Formula  Case  Method  Remark  Result
clean TiN(100) surface  reaction [C2H6N]* + Mo(cht)(CO)3 → [C2H6N]Mo(cht)(CO)2* + CO (Mo(cht)(CO)3 = tricarbonyl(cycloheptatriene)molybdenum) at a full inhibitor layer of bis(dimethylamino)dimethylsilane (bound by SiMe2(NMe2)2 → SiC4H12N* + C2H6N*; 1.1 per nm²), less one molecule per cell,, 1.78 nm² cell, gas at 10 Pa  transition-state theory on rev-vdW-DF2//r2SCAN+rVV10  not checked against measurements; a spectator ligand has slipped on or left its metal; an unconfirmed saddle; other bonds change too; with estimated vibrations  log10 of the rate constant of the reaction from the adsorbed state in s⁻¹ (250 °C) -12.7
Ru(0001) with a (2×2) overlayer of 0.25 ML O in hcp hollow sites  reaction [C6H5N]* + Hf(NMe2)4 → NMe2* + [C6H5N]Hf(NMe2)3 (Hf(NMe2)4 = tetrakis(dimethylamido)hafnium) at a full inhibitor layer of aniline (bound by aniline → C6H6N* + ½ H2; 4.0 per nm²), less one molecule per cell,, 1.76 nm² cell, gas at 10 Pa  transition-state theory on rev-vdW-DF2//r2SCAN+rVV10  not checked against measurements; the top may be a constrained point on the way into the layer; with estimated vibrations  log10 of the rate constant of the reaction from the adsorbed state in s⁻¹ (250 °C) -15.5
amorphous HfO2 with 6.7 OH per nm²  reaction [C5H7O2]* + Hf(MeCp)2Me2 → Me* + [C5H7O2]Hf(MeCp)2Me* (Hf(MeCp)2Me2 = dimethylbis(methylcyclopentadienyl)hafnium) at a full inhibitor layer of acetylacetone (enol) (bound by Hacac + OH* → C5H7O2* + H2O; 3.3 per nm²), less one molecule per cell,, 1.19 nm² cell, gas at 10 Pa  transition-state theory on HSE06-D3(BJ)//r2SCAN+rVV10  not checked against measurements; an unconfirmed saddle; one patch of a glass that a learned potential made; with estimated vibrations  log10 of the rate constant of the reaction from the adsorbed state in s⁻¹ (250 °C) -8.9
amorphous WO3 with 4.1 OH per nm² (a model of tungsten's native oxide)  reaction Ru(chd)(CO)3 → C9H7O3Ru* + H* (by C-H scission; Ru(chd)(CO)3 = tricarbonyl(1,3-cyclohexadiene)ruthenium), 1.46 nm² cell, gas at 10 Pa  transition-state theory on HSE06-D3(BJ)//r2SCAN+rVV10  r2SCAN+rVV10 missed its lab check on sticking probabilities; a higher saddle may lie on the way; an unconfirmed saddle; an upper limit; one patch of a glass that a learned potential made; with estimated vibrations  log10 of the rate constant of the reaction from the adsorbed state in s⁻¹ (250 °C) -9.8
Mo (110), bare  reaction [C8H17O3P]H* + MoO2Cl2 → [C8H17O3P]MoOCl2(OH)* at a full inhibitor layer of octylphosphonic acid (bound by OctPO3H2 → PC8H18O3* + ½ H2; 5.9 per nm²), less one molecule per cell,, 1.54 nm² cell, gas at 10 Pa  transition-state theory on rev-vdW-DF2//r2SCAN+rVV10  not checked against measurements; an unconfirmed saddle; other bonds change too; the reference layer relaxed to a lower form; with estimated vibrations  log10 of the rate constant of the reaction from the adsorbed state in s⁻¹ (400 °C) 3.4
W (110), bare  reaction Hf(NMe2)4 → Hf(NMe2)3* + NMe2* (Hf(NMe2)4 = tetrakis(dimethylamido)hafnium) at a full inhibitor layer of (tert-butyl)(dimethylamino)dimethylsilane (bound by SiMe2(tBu)(NMe2) → SiC8H20N* + ½ H2; 2.0 per nm²), 1.48 nm² cell, gas at 10 Pa  transition-state theory on rev-vdW-DF2//r2SCAN+rVV10  not checked against measurements; a higher saddle may lie on the way; the inhibitors move aside, over an unknown barrier; with estimated vibrations  log10 of the rate constant of the reaction from the adsorbed state in s⁻¹ (250 °C) -23.9
bare Cu(111)  reaction AlH3(NMe3) → AlH2(NMe3)* + H* (AlH3(NMe3) = trihydrido(trimethylamine)aluminium) at a full inhibitor layer of butanethiol (bound by BuSH → C4H9S* + ½ H2; 6.1 per nm²), 1.48 nm² cell, gas at 10 Pa  transition-state theory on optB88-vdW//r2SCAN+rVV10  not checked against measurements; a surface atom is drawn up, over an unknown barrier; from a constrained structure, not a true saddle; with estimated vibrations  log10 of the rate constant of the reaction from the adsorbed state in s⁻¹ (250 °C) -18.3
Si0.5Ge0.5(100)-(2×1), with one H on each dimer atom  reaction MoF6 → MoF5* + F* (opening one of the surface's Si-Ge bonds), 1.22 nm² cell, gas at 10 Pa  transition-state theory on rev-vdW-DF2//r2SCAN+rVV10  this method missed its lab check on sticking probabilities; a spin crossing wasn't calculated; an electron probably moves on adsorption; from a constrained structure, not a true saddle; its electronic state is in doubt; one random arrangement of the alloy; the path was followed in a higher electronic state; with estimated vibrations  log10 of the rate constant of the reaction from the adsorbed state in s⁻¹ (250 °C) 1.2
a-Si₃N₄ slab terminated by NH₂ (4.3 nm⁻²) and NH (4.3 nm⁻²)  reaction [C6H5O]* + HfCl4 → Cl* + [C6H5O]HfCl3 at a full inhibitor layer of phenol (bound by phenol → C6H5O* + H*; 1.7 per nm²), less one molecule per cell,, 1.16 nm² cell, gas at 10 Pa  transition-state theory on optB88-vdW//r2SCAN+rVV10  not checked against measurements; an unconfirmed saddle; its edge-sharing tetrahedra may be unusually reactive; one patch of a glass that a learned potential made; the slab has a lower form; with estimated vibrations  log10 of the rate constant of the reaction from the adsorbed state in s⁻¹ (250 °C) -7.9
bare cubic TaN(100), distorted  reaction Mo(PhEt)2 → C16H19Mo* + H* (by C-H scission, with the H going to the surface's N; Mo(PhEt)2 = bis(ethylbenzene)molybdenum), 1.54 nm² cell, gas at 10 Pa  transition-state theory on rev-vdW-DF2//r2SCAN+rVV10  this method missed its lab check on sticking probabilities; a higher saddle may lie on the way; a structure isn't fully relaxed; its electronic state is in doubt; the adsorbed molecule has a nearly broken bond; the ideal slab's distortion is peculiar to this cell; with estimated vibrations  log10 of the rate constant of the reaction from the adsorbed state in s⁻¹ (250 °C) 8.2
disordered RuO₂ on Ru(0001) with an OH density of 3.8 nm⁻² (ruthenium native-oxide model)  reaction Mo(NtBu)2(NMe2)2 → Mo(NtBu)2(NMe2)* + NMe2* (Mo(NtBu)2(NMe2)2 = bis(tert-butylimido)bis(dimethylamido)molybdenum), 1.57 nm² cell, gas at 10 Pa  transition-state theory on optB88-vdW//r2SCAN+rVV10  r2SCAN+rVV10 missed its lab check on sticking probabilities; includes a change of the surface's moments; its electronic state is in doubt; one patch of a glass that a learned potential made; with estimated vibrations  log10 of the rate constant of the reaction from the adsorbed state in s⁻¹ (250 °C) -4.9
amorphous SiO₂ surface with 4.1 F atoms per nm²  reaction MoOCl4 → MoOCl4* (with its Mo=O added across a bond of the surface's Si, which opens), 1.45 nm² cell, gas at 10 Pa  transition-state theory on ωB97M-V//r2SCAN+rVV10  r2SCAN+rVV10 missed its lab check on sticking probabilities; a higher saddle may lie on the way; one patch of a glass that a learned potential made; the slab has a lower form; with estimated vibrations  log10 of the rate constant of the reaction from the adsorbed state in s⁻¹ (250 °C) -4.6